Simulation summary

formula, symmetry, method, "Drude plasma energy at the r2SCAN level, with any correction for the spin-orbit interaction [eV]"
KIr2Sb2, I4/mmm, "the bands' velocities (r2SCAN, with PBEsol's spin-orbit correction)", 3.11